Calculated properties

[transition-state theory on RPBE with r2SCAN+rVV10's prefactor] single W atom adsorbed on Cu(110) at a biaxial strain of −3% (remark: not checked against measurements; the adatom is metastable, as it's lower once it enters or rearranges the surface; the adatom is partly embedded, or the surface buckles under it; the prefactor is assumed, and may be tenfold off; only a scale, as the barrier is under 3 kT): rate per path of exchange with a surface atom (400 °C) = 3.8e+11 s⁻¹
[r2SCAN molecular dynamics] freely suspended single-layer graphene, one impact of a neutral 5 eV Cl atom, incident along the normal, aimed at a point 0.1 Å from the highest C atom, on a line that passes 0.10 Å from C at the top and 1.36 Å from C at the top, slab at 0 K, depths below the host's highest atom, negative above it (remark: one trajectory, not a mean): depth of the projectile (at 104.2 fs) = -2.69 Å
[LAK on r2SCAN geometries] a-InZnO (In:Zn = 5:1), In atom (bonded to 5 O; 2.97 Å from the defect) at an O vacancy (charge +2; the missing O was bonded to 4 In; nearest metals In at 2.2 Å, In at 2.2 Å, In at 2.4 Å, In at 2.4 Å and In at 3.0 Å) (remark: such values missed their lab check, which had only other elements; a learned potential made the glass): quadrupole coupling C_Q of ¹¹⁵In = 173 MHz
[r2SCAN+rVV10] H-terminated 4H-SiC(000-1) (one H per top C atom) after adsorption of 3.1 HF per nm², 0.98 nm² cell (remark: a rebuilt layer, which a real surface needn't reach; on the hexagonally stacked one of this polytype's two terraces): mean Bader charge before the modification (lifted surface Si bonded to 3 F of the added atoms) = 2.91 e, mean Bader charge after the modification (lifted surface Si bonded to 3 F of the added atoms) = 3.26 e, mean length of the intact back bonds to C before the modification (lifted surface Si bonded to 3 F of the added atoms) = 1.873 Å, mean length of the intact back bonds to C after the modification (lifted surface Si bonded to 3 F of the added atoms) = 1.810 Å
[PBEsol] α-cristobalite SiO2(101) surface with 4.9 single silanol groups per nm², band of the Hf-O stretch of OH bonded to Hf and Ti (mixed with the Hf-O stretch of O bonded to Hf and Ti; skeletal bend at Ti bonded to three Cl and two O; one mode per cell) at the reacting site after the step Hf-O-H* + TiCl4 → Hf-O-TiCl3* + HCl (earlier: HfCl4 binds at O-H and loses Cl as HCl, then H2O replaces the grafted group's Cl with OH, releasing HCl (three times)), 1.6 nm² cell (remark: the product may have lower forms): mean length of the stretching bonds = 2.042 Å
[r2SCAN+rVV10] OH-terminated amorphous InGaZnO4 (6.9 OH nm⁻²), reaction OH* + H2S → SH* + H2O (surface group's replacement), 1.16 nm² cell (remark: one patch of a glass that a learned potential made): theoretical gap of the thin slab with its surface states (before the step) = 1.87 eV
[collision-limit rate theory on PW6B95-D3(BJ)//ωB97X-D3(BJ)] the gas-phase ligand exchange HfH3Cl + BH3 → HfH4 + BH2Cl (remark: not checked against measurements; no saddle was found, and the real rate may be far lower; the pair may be trapped as a complex): log10 of an upper bound on the rate constant in cm³ molecule⁻¹ s⁻¹ (100 °C, high-pressure limit) = -26.9, log10 of an upper bound on the rate constant in cm³ molecule⁻¹ s⁻¹ (200 °C, high-pressure limit) = -23.1, log10 of an upper bound on the rate constant in cm³ molecule⁻¹ s⁻¹ (300 °C, high-pressure limit) = -20.7, log10 of an upper bound on the rate constant in cm³ molecule⁻¹ s⁻¹ (400 °C, high-pressure limit) = -19.0
[r2SCAN-D4/SMD//B3LYP-D4] the aqueous cleavage of the Ge-Si bond of GeH(SiH3)2-SiH3 (a cluster model of SiGe) by NH2O⁻, 3 further explicit waters, etchant at 1 mol/L, an alternative to the lowest path found, direct path with no adduct (remark: this method missed its lab check; ωB97M-V's barriers for Ge and SiGe are far above those from measured etch rates): Gibbs energy barrier at 25 °C (largest rise from the reactants or any minimum reached first) = 136.4 kJ/mol
[harmonic transition-state theory on RPBE//rev-vdW-DF2] the reaction BHF2* → BHF* + F* on Rh(100) (remark: the path may rise further; only an estimate, as no saddle converged; further bonds break past the saddle): log10 of the forward rate constant in s⁻¹ (200 °C) = 2.3, log10 of the forward rate constant in s⁻¹ (300 °C) = 4.0, log10 of the forward rate constant in s⁻¹ (400 °C) = 5.3, log10 of the reaction probability per collision from the gas (300 °C) = -10.9
[LC-ωPBE-D3(BJ)/SMD//B3LYP-D4] the aqueous reaction Si(CH3)3(NHSiF3) + H2O → Si(CH3)3(NH2) + SiF3(OH), undissociated molecules at 1 mol/L in pure water, no explicit solvent (remark: checked against only a few measurements): Gibbs energy of reaction at 25 °C = -13.1 kJ/mol
[LAK on r2SCAN geometries] a-In–Ga–Zn–O with cation ratio In:Ga:Zn = 3:2:1, O atom (bonded to 2 In and 1 Ga at 1.85 to 2.24 Å), defect-free, quenched sample 4 (remark: such values missed their lab check; a learned potential made the glass): quadrupole coupling C_Q of ¹⁷O = 4.65 MHz
[LAK with a full core hole on r2SCAN geometries] a-In–Ga–Zn–O with cation ratio In:Ga:Zn = 2:1:3, O atom (neighbours Ga at 1.87 Å (which has 4 O), In at 2.22 Å (5 O), In at 2.22 Å (5 O), In at 2.23 Å (6 O)), defect-free, quenched sample 3, 1 eV broadening, energy scale calibrated to ZnO's measured peak (remark: such values missed their lab check; a learned potential made the glass): onset of the O K-edge absorption (where the cross-section reaches 0.25 Mb) = 531.69 eV, centroid of the O K-edge absorption (over 528 to 548 eV) = 538.46 eV, peak energy of the O K-edge absorption (1st of 4 peaks) = 533.9 eV, peak energy of the O K-edge absorption (2nd of 4 peaks) = 536.3 eV, peak energy of the O K-edge absorption (3rd of 4 peaks) = 539.3 eV, peak energy of the O K-edge absorption (4th of 4 peaks) = 544.5 eV
[r²SCAN] scandium mononitride in Fm-3m, cleavage along the (211) plane, cut between atomic planes 0.92 Å apart, with Sc and N outermost on both sides: density of broken bonds = 32.3 per nm², longitudinal elastic stiffness along the plane's normal = 444 GPa
[binary-encounter-Bethe (BEB) theory on Hartree-Fock orbitals with an ωB97M-V threshold] gaseous Sn(MeCp)2, name: bis(methylcyclopentadienyl)tin (remark: this method missed its lab check): peak total electron-impact ionization cross section = 31.7 Å²
[LDA] layered hexagonal (held flat) AlN with Zn on 16.7% of the cation sites and Ti on 16.7% of the cation sites, clamped to the wurtzite phase's (0001) plane at -1% biaxial strain, one quasi-random Al32Zn8Ti8N48 cell (remark: not checked against measurements): lattice constant a = 3.111 Å, lattice constant c = 4.510 Å
[ωB97X-D3(BJ)] the reactant complex of the gas-phase protolysis HfCl4 + CH3SH → Hf(CH3S)Cl3 + HCl, singlet: H-Cl distance (bond that the reaction forms) = 3.31 Å, H-Cl Mayer bond order (bond that the reaction forms) = 0.00
[harmonic transition-state theory on rev-vdW-DF2] the reaction CH3CHC* → CH2CHC* + H* on Pt(111) (remark: this method missed its lab check on barriers): log10 of the forward rate constant in s⁻¹ (200 °C) = 4.3, log10 of the forward rate constant in s⁻¹ (300 °C) = 5.8, log10 of the forward rate constant in s⁻¹ (400 °C) = 6.9, log10 of the backward rate constant in s⁻¹ (300 °C, per site at unit coverages) = 6.5
[r2SCAN on HSE06 geometries] HfO2 in Pca21, N on O's site next to Zr on Hf's site, charge 0, spin 1/2, on the O site with 3 Hf at a mean 2.10 Å, about C1 symmetry, nucleus: Hf with 6 O at 2.04 to 2.26 Å and 1 N at 2.18 Å, 2.18 Å from the atom with the most spin (remark: the electron may be partly the host's own): net spin on the atom (in its Voronoi cell) = -0.007 electrons
[ωB97M-V/SMD//B3LYP-D4] first transition state in the aqueous cleavage of the Sn-O bond of Sn(OH)3-OGa(OH)2(H2O) (a cluster model of an oxide of In, Ga, Zn or Sn, such as IGZO or ITO) by HF2⁻, 3 further explicit waters, etchant at 1 mol/L, a path on which the metal first binds the new group; at this point: Sn-F forms and H transfer: Sn-O Wiberg bond order (bond to the leaving group) = 0.38, intrinsic atomic orbital charge on the central Sn = 1.95 e, intrinsic atomic orbital charge on the leaving O = -0.85 e, Sn-F Wiberg bond order (forming bond) = 0.05
[HSE06 ΔSCF on r2SCAN+rVV10 geometries] OH-terminated amorphous Al2O3 (7.2 OH nm⁻²), O atom (bonded to C and Hf; O-C 1.42 Å, O-Hf 1.94 Å) of intact adsorbed Hf(OtBu)4, coverage 0.45 per nm² (remark: not checked against measurements; one small patch, and a learned potential made the glass; the surface is metastable, as it has a lower form; partly dissociated, with a bond stretched by over 18%; a bond of the surface opens): core-level O 1s binding-energy shift (relative to O bonded to C and Hf in gaseous Hf(OtBu)4) = -0.23 eV
[optB88-vdW//rev-vdW-DF2] surface step SiI* + H* → HI* + Si* on Si-terminated HfSi(210) (axes b < c < a) (remark: the same calculation in rev-vdW-DF2 missed its lab check; the path's real top is probably higher; only an estimate, as no saddle converged): activation barrier from the separately adsorbed reactants = 1.23 eV
[PBEsol on HSE06 geometries] baddeleyite (zirconium oxide), nitrogen-gallium pair (N_O–Ga_Zr), charge +3, spin 1/2, on the O site with 3 Zr at a mean 2.09 Å, about C1 symmetry, nucleus: Zr with 7 O at 2.03 to 2.43 Å, 3.44 Å from the atom with the most spin: quadrupole coupling eQVzz/h of ⁹¹Zr = -43.3 MHz, net spin on the atom (in its Voronoi cell) = 0.006 electrons
[r²SCAN] clean Fe(100), recoil ejection of Fe from the surface, kick along the outward normal to the Fe atom, which has 9 Fe-Fe bonds to the surface and is outermost, 0.65 nm² cell at 0 K: mean length of its Fe-Fe bonds to the surface (before the kick) = 2.67 Å, Bader charge of the kicked Fe (before the kick) = 0.05 e, mean Bader charge of the Fe bonded to it (before the kick) = -0.01 e
[r2SCAN on HSE06 geometries] HZO in Pc, silicon-silicon pair (Si_Hf–Si_Hf), polar orthorhombic phase, Hf and Zr in alternate (001) planes, charge +1, spin 1/2, about C1 symmetry, nucleus: O with 1 Si at 1.81 Å and 2 Zr at 2.33 to 2.66 Å, with the most spin (remark: a lower, rearranged state exists): quadrupole coupling eQVzz/h of ¹⁷O = -9.18 MHz, net spin on the atom (in its Voronoi cell) = 0.663 electrons
[DD-PBE0 on HSE06 geometries] wurtzite GaN in P63mc, Ca on Ga's site next to Sc on Ga's site, charge +1, spin 1, about Cs symmetry, nucleus: Sc with 4 N at 2.02 to 2.08 Å, part of the defect, 4.84 Å from the atom with the most spin (remark: not checked against measurements): quadrupole coupling eQVzz/h of ⁴⁵Sc = 7.51 MHz
[r²SCAN] N replacing O, plus added H, near the interface of an amorphous Al2O3 layer on amorphous InGaZnO4, 2.7 Å into the amorphous Al2O3 from interface 1 (remark: one site in one model; a metastable level in HSE06; the glass itself may hold the carrier; the passivant doesn't stay bonded at the defect; includes a wider rearrangement of the stack; an unsure charge correction; its depth differs with its charge; the same calculation in HSE06 missed its lab check): transition level above valence band of amorphous InGaZnO4 (+4/+3) = 1.03 eV
[PW6B95-D3(BJ)//ωB97X-D3(BJ)] the gas-phase ligand exchange Hf(N(CH3)2)3Cp + Si2H6 → HfH(N(CH3)2)2Cp + CH3N(CH3)SiH2SiH3 (remark: not checked against measurements; the saddle lies below the separated products): activation enthalpy at 298 K (from separated reactants, singlet path) = 17.0 kJ/mol
[TASK on r2SCAN geometries] Zn2SnO4 (P4122) with W on 3.12% of the Zn sites (7.7×10²⁰ cm⁻³), periodic array of neutral dopants, site beside 6 O, at the undoped r2SCAN lattice, site symmetry 2, no spin-orbit coupling (remark: not checked against measurements; one dopant per cell can't show mixed charge states): number of free electrons per dopant = 1
[DD-r2SCAN] rutile titania in P4_2/mnm, substitutional platinum on the titanium site, net spin 2 μB at charge +2 and 1 μB at charge +1 (remark: the spin is unsure; depends on the cell's size; such values missed their lab check): relaxation energy (charge +2, from the geometry of charge +1) = 0.66 eV, Huang Rhys factor (charge +2, from the geometry of charge +1) = 16, effective phonon energy (charge +2, along the +2/+1 configuration coordinate) = 30 meV, relaxation energy (charge +1, from the geometry of charge +2) = 0.91 eV, Huang Rhys factor (charge +1, from the geometry of charge +2) = 22, effective phonon energy (charge +1, along the +2/+1 configuration coordinate) = 34 meV
[r2SCAN+rVV10//rev-vdW-DF2] the reaction SiH2I2* → SiHI2* + H* on Si/Ti-terminated C54-TiSi2(131) (axes a < b < c) (remark: not checked against measurements; an adsorbate has partly split): reaction energy (each species adsorbed separately) = -0.53 eV
[LAK on r2SCAN geometries] a-InZnO (In:Zn = 1:1), In atom (bonded to 5 O and 1 H; to 5 O without the defect; 1.92 Å from the defect) at an O vacancy with one H 4.1 Å away (charge -1; as H on metal; the missing O was bonded to 2 In and 2 Zn; the metals nearest to the vacant site are Zn at 1.6 Å, In at 1.8 Å, In at 2.5 Å, In at 3.1 Å and Zn at 3.3 Å) (remark: such values missed their lab check, which had only other elements; a learned potential made the glass; metals trap two of the electrons, and in HSE06 such forms are almost never as stable as charge +1): quadrupole coupling C_Q of ¹¹⁵In = -192 MHz
[r2SCAN+rVV10] clean Ir(111), band of the scissor of CH2 bonded to C and Ir (mixed with the antisymmetric deformation of CH3 bonded to C; one mode per cell) at the reacting site before the step Et* + H* → C2H6 (earlier: C2H6 dissociates at a bond to H), 1.0 nm² cell: share of the named motion in the band = 73 %